Computed values

Task: estimate the r²SCAN result for Ca2TeF2 (space group I4/mmm).
Answer: c_V(298 K) 0.465 J/(g K)

Q: What does r²SCAN give for LSO (Lu2SiO5)?
A: The c_V(298 K) is 0.314 J/(g K).

Q: What does r2SCAN+rVV10 give for PbAl(OH)2F3 (space group P-1)?
A: The c_V(298 K) is 0.456 J/(g K).

Q: What does r²SCAN give for La3ScO6 (space group R-3)?
A: The c_V(298 K) is 0.378 J/(g K).

Q: What does r2SCAN+rVV10 give for Ba(O2)F3 (space group P-1)?
A: The c_V(298 K) is 0.576 J/(g K).

Task: estimate the r²SCAN result for ilmenite NaSbO3 (space group R-3).
Answer: c_V(298 K) 0.489 J/(g K)

Task: estimate the r2SCAN+rVV10 result for rock-salt TlBr (space group Fm-3m).
Answer: c_V(298 K) 0.174 J/(g K)

Q: What does r2SCAN+rVV10 give for CsSmSiS4 (space group P212121)?
A: The c_V(298 K) is 0.351 J/(g K).

Q: What does r2SCAN+rVV10 give for RhS2O6F2 (space group P-1)?
A: The c_V(298 K) is 0.597 J/(g K).

Task: estimate the r²SCAN result for Ba3Sc2O5Se (space group P4/mmm).
Answer: c_V(298 K) 0.357 J/(g K)

Q: What does r2SCAN+rVV10 give for MgInAlTe4 (magnesium indium aluminum telluride) (space group I-4)?
A: The c_V(298 K) is 0.244 J/(g K).

Q: What does r²SCAN give for SrPbCdO2Br2 (space group Cm)?
A: The c_V(298 K) is 0.267 J/(g K).

Task: estimate the r²SCAN result for FeAsP (space group Pmn21).
Answer: c_V(298 K) 0.393 J/(g K)

Task: estimate the r²SCAN result for Na5Tb4Si4O16F (space group I-4).
Answer: c_V(298 K) 0.487 J/(g K)

Task: estimate the r²SCAN result for enargite-type Cu3PSe4.
Answer: c_V(298 K) 0.348 J/(g K)

Q: What does r2SCAN+rVV10 give for Cs3InS3 (space group C2/m)?
A: The c_V(298 K) is 0.274 J/(g K).

Q: What does r2SCAN+rVV10 give for YAgTeSe (space group Cmm2)?
A: The c_V(298 K) is 0.241 J/(g K).

Task: estimate the r²SCAN result for Cu2InO4 (copper indium oxide) (space group I41/a).
Answer: c_V(298 K) 0.440 J/(g K)

Task: estimate the r²SCAN result for chalcopyrite CuAlSe2 (space group I-42d).
Answer: c_V(298 K) 0.369 J/(g K)

Task: estimate the r2SCAN+rVV10 result for Hg2WO4 (space group C2/c).
Answer: c_V(298 K) 0.215 J/(g K)

Task: estimate the r2SCAN+U result for Li2MnSiO4 (space group Pmn21).
Answer: c_V(298 K) 0.847 J/(g K)

Task: estimate the r²SCAN result for CaAl2O4-II.
Answer: c_V(298 K) 0.757 J/(g K)

Q: What does r²SCAN give for β-AgVO3 (space group Cm)?
A: The c_V(298 K) is 0.467 J/(g K).

Task: estimate the r²SCAN result for cubic Li3Bi.
Answer: c_V(298 K) 0.389 J/(g K)

Q: What does r²SCAN give for CoSi3P3 (space group P21)?
A: The c_V(298 K) is 0.595 J/(g K).

Task: estimate the r²SCAN result for MgNb2O6 (space group P21/c).
Answer: c_V(298 K) 0.539 J/(g K)

Task: estimate the r²SCAN result for Ca4TiN4 (calcium titanium nitride) (space group P-1).
Answer: c_V(298 K) 0.683 J/(g K)

Task: estimate the r2SCAN+rVV10 result for AuAl5Te8 (gold aluminum telluride) (space group P-42m).
Answer: c_V(298 K) 0.241 J/(g K)

Q: What does r2SCAN+rVV10 give for Ag3Cr(NH3)6(CN)6·2H2O (space group P-1)?
A: The c_V(298 K) is 0.907 J/(g K).

Task: estimate the r²SCAN result for CaRh2O4 (calcium rhodium oxide) (space group Pnma).
Answer: c_V(298 K) 0.422 J/(g K)

Q: What does r²SCAN give for Li3NbO4 (space group Pmn21)?
A: The c_V(298 K) is 0.810 J/(g K).

Q: What does r²SCAN give for beta-Er2Si2O7?
A: The c_V(298 K) is 0.373 J/(g K).